* gas-phase reaction Si(OMe)3(OEt) → Si(OH)(OMe)3 + C2H4: transition-state theory on ωB97M(2)//PBE0-D3(BJ) (remark: not checked against measurements) log10 of the high-pressure-limit rate constant in s⁻¹ at 200 °C -15.8, log10 of the high-pressure-limit rate constant in s⁻¹ at 300 °C -10.7, log10 of the high-pressure-limit rate constant in s⁻¹ at 400 °C -7.0
* gas-phase reaction GeCl3(NHEt) → GeHCl3 + HN=CHMe: transition-state theory on PBE0-D3(BJ) (remark: not checked against measurements) log10 of the high-pressure-limit rate constant in s⁻¹ at 200 °C -17.4, log10 of the high-pressure-limit rate constant in s⁻¹ at 300 °C -12.0, log10 of the high-pressure-limit rate constant in s⁻¹ at 400 °C -8.3
* gas-phase reaction Si(tBu)(OMe)3 → SiH(OMe)3 + Me2C=CH2: transition-state theory on CCSD(T)//PBE0-D3(BJ) (remark: not checked against measurements) log10 of the high-pressure-limit rate constant in s⁻¹ at 200 °C -26.0, log10 of the high-pressure-limit rate constant in s⁻¹ at 300 °C -19.3, log10 of the high-pressure-limit rate constant in s⁻¹ at 400 °C -14.5
* the gas-phase reaction GaMe2(OEt) → GaMe2(OH) + C2H4: transition-state theory on ωB97M(2)//PBE0-D3(BJ) (remark: not checked against measurements) log10 of the high-pressure-limit rate constant in s⁻¹ at 200 °C -15.6, log10 of the high-pressure-limit rate constant in s⁻¹ at 300 °C -10.4, log10 of the high-pressure-limit rate constant in s⁻¹ at 400 °C -6.8
* gas-phase reaction SiMe3(NiPr2) → SiMe3(NHiPr) + propene: transition-state theory on r2SCAN-D4//PBE0-D3(BJ) (remark: not checked against measurements) log10 of the high-pressure-limit rate constant in s⁻¹ at 200 °C -16.8, log10 of the high-pressure-limit rate constant in s⁻¹ at 300 °C -11.5, log10 of the high-pressure-limit rate constant in s⁻¹ at 400 °C -7.8
* gas-phase reaction SiHCl3 → SiCl2 + HCl: transition-state theory on r2SCAN-D4//PBE0-D3(BJ) (remark: not checked against measurements) log10 of the high-pressure-limit rate constant in s⁻¹ at 200 °C -15.5, log10 of the high-pressure-limit rate constant in s⁻¹ at 300 °C -10.3, log10 of the high-pressure-limit rate constant in s⁻¹ at 400 °C -6.7
* the gas-phase reaction Bi(OiPr)3 → Bi(OH)(OiPr)2 + propene: transition-state theory on PBE0-D3(BJ) (remark: not checked against measurements) log10 of the high-pressure-limit rate constant in s⁻¹ at 200 °C -12.6, log10 of the high-pressure-limit rate constant in s⁻¹ at 300 °C -7.9, log10 of the high-pressure-limit rate constant in s⁻¹ at 400 °C -4.5
* gas-phase reaction SnH3(NCO) → SnH2 + HNCO: transition-state theory on PBE0-D3(BJ) (remark: not checked against measurements) log10 of the high-pressure-limit rate constant in s⁻¹ at 200 °C -9.3, log10 of the high-pressure-limit rate constant in s⁻¹ at 300 °C -5.3, log10 of the high-pressure-limit rate constant in s⁻¹ at 400 °C -2.5
* the gas-phase reaction SbH2(OiPr) → SbH2(OH) + propene: transition-state theory on PBE0-D3(BJ) (remark: not checked against measurements) log10 of the high-pressure-limit rate constant in s⁻¹ at 200 °C -13.0, log10 of the high-pressure-limit rate constant in s⁻¹ at 300 °C -8.3, log10 of the high-pressure-limit rate constant in s⁻¹ at 400 °C -5.0
* the gas-phase reaction TeH(OEt) → TeH2 + MeCHO: transition-state theory on ωB97M(2)//PBE0-D3(BJ) (remark: not checked against measurements) log10 of the high-pressure-limit rate constant in s⁻¹ at 200 °C -15.6, log10 of the high-pressure-limit rate constant in s⁻¹ at 300 °C -10.5, log10 of the high-pressure-limit rate constant in s⁻¹ at 400 °C -6.9
* gas-phase reaction RuHBr2 → RuBr + HBr: transition-state theory on CCSD(T)//PBE0-D3(BJ) (remark: not checked against measurements; the saddle lies below the separated products; spin-orbit coupling is treated only roughly; the program warned about an electronic state) log10 of the high-pressure-limit rate constant in s⁻¹ at 200 °C -8.2, log10 of the high-pressure-limit rate constant in s⁻¹ at 300 °C -4.0, log10 of the high-pressure-limit rate constant in s⁻¹ at 400 °C -0.9
* gas-phase reaction La(nPr)3 → LaH(nPr)2 + propene: transition-state theory on r2SCAN-D4//PBE0-D3(BJ) (remark: not checked against measurements; the saddle lies below the separated products) log10 of the high-pressure-limit rate constant in s⁻¹ at 200 °C 5.1, log10 of the high-pressure-limit rate constant in s⁻¹ at 300 °C 6.7, log10 of the high-pressure-limit rate constant in s⁻¹ at 400 °C 7.7
* gas-phase reaction GeCl3(NHtBu) → GeCl3(NH2) + Me2C=CH2: transition-state theory on ωB97M(2)//PBE0-D3(BJ) (remark: not checked against measurements) log10 of the high-pressure-limit rate constant in s⁻¹ at 200 °C -16.1, log10 of the high-pressure-limit rate constant in s⁻¹ at 300 °C -10.8, log10 of the high-pressure-limit rate constant in s⁻¹ at 400 °C -7.1
* the gas-phase reaction SiH3(NsBu2) → SiH2 + HNsBu2: transition-state theory on CCSD(T)//PBE0-D3(BJ) (remark: not checked against measurements) log10 of the high-pressure-limit rate constant in s⁻¹ at 200 °C -17.2, log10 of the high-pressure-limit rate constant in s⁻¹ at 300 °C -11.9, log10 of the high-pressure-limit rate constant in s⁻¹ at 400 °C -8.2
* the gas-phase reaction S(NEt2)2 → SH(NEt2) + EtN=CHMe: transition-state theory on ωB97M-V//PBE0-D3(BJ) (remark: not checked against measurements; unsure, as CCSD(T) disagrees) log10 of the high-pressure-limit rate constant in s⁻¹ at 200 °C -12.6, log10 of the high-pressure-limit rate constant in s⁻¹ at 300 °C -8.1, log10 of the high-pressure-limit rate constant in s⁻¹ at 400 °C -4.9
* the gas-phase reaction ZnCl(NHtBu) → ZnCl(NH2) + Me2C=CH2: transition-state theory on CCSD(T)//PBE0-D3(BJ) (remark: not checked against measurements) log10 of the high-pressure-limit rate constant in s⁻¹ at 200 °C -17.9, log10 of the high-pressure-limit rate constant in s⁻¹ at 300 °C -12.4, log10 of the high-pressure-limit rate constant in s⁻¹ at 400 °C -8.6
* gas-phase reaction Hf(vinyl)(NMe2)3 → HfH(NMe2)3 + C2H2: transition-state theory on PBE0-D3(BJ) (remark: not checked against measurements) log10 of the high-pressure-limit rate constant in s⁻¹ at 200 °C -9.6, log10 of the high-pressure-limit rate constant in s⁻¹ at 300 °C -5.6, log10 of the high-pressure-limit rate constant in s⁻¹ at 400 °C -2.7
* gas-phase reaction Hf(NHiPr)(NMe2)3 → Hf(NH2)(NMe2)3 + propene: transition-state theory on r2SCAN-D4//PBE0-D3(BJ) (remark: not checked against measurements) log10 of the high-pressure-limit rate constant in s⁻¹ at 200 °C -17.5, log10 of the high-pressure-limit rate constant in s⁻¹ at 300 °C -12.1, log10 of the high-pressure-limit rate constant in s⁻¹ at 400 °C -8.3
* gas-phase reaction SeHCl → Se + HCl: transition-state theory on r2SCAN-D4//ωB97M-V (remark: not checked against measurements; the products need a change of spin) log10 of the high-pressure-limit rate constant in s⁻¹ at 200 °C -8.3, log10 of the high-pressure-limit rate constant in s⁻¹ at 300 °C -4.5, log10 of the high-pressure-limit rate constant in s⁻¹ at 400 °C -1.8
* gas-phase reaction BMe2(NiPr2) → BMe2(NHiPr) + propene: transition-state theory on CCSD(T)//PBE0-D3(BJ) (remark: not checked against measurements) log10 of the high-pressure-limit rate constant in s⁻¹ at 200 °C -23.8, log10 of the high-pressure-limit rate constant in s⁻¹ at 300 °C -17.1, log10 of the high-pressure-limit rate constant in s⁻¹ at 400 °C -12.4
* the gas-phase reaction SnH3(NMe2) → SnH4 + MeN=CH2: transition-state theory on ωB97M(2)//PBE0-D3(BJ) (remark: not checked against measurements) log10 of the high-pressure-limit rate constant in s⁻¹ at 200 °C -16.8, log10 of the high-pressure-limit rate constant in s⁻¹ at 300 °C -11.5, log10 of the high-pressure-limit rate constant in s⁻¹ at 400 °C -7.8
* gas-phase reaction ZnCl(NiPr2) → ZnHCl + iPrN=CMe2: transition-state theory on PBE0-D3(BJ) (remark: not checked against measurements) log10 of the high-pressure-limit rate constant in s⁻¹ at 200 °C -5.6, log10 of the high-pressure-limit rate constant in s⁻¹ at 300 °C -2.4, log10 of the high-pressure-limit rate constant in s⁻¹ at 400 °C 0.0
* the gas-phase reaction AlMe2(tBu) → AlHMe2 + Me2C=CH2: transition-state theory on r2SCAN-D4//PBE0-D3(BJ) (remark: not checked against measurements) log10 of the high-pressure-limit rate constant in s⁻¹ at 200 °C -0.2, log10 of the high-pressure-limit rate constant in s⁻¹ at 300 °C 2.0, log10 of the high-pressure-limit rate constant in s⁻¹ at 400 °C 3.6
* gas-phase reaction ReO3(OiPr) → ReO3(OH) + propene: transition-state theory on PBE0-D3(BJ) (remark: not checked against measurements) log10 of the high-pressure-limit rate constant in s⁻¹ at 200 °C -6.2, log10 of the high-pressure-limit rate constant in s⁻¹ at 300 °C -2.6, log10 of the high-pressure-limit rate constant in s⁻¹ at 400 °C -0.2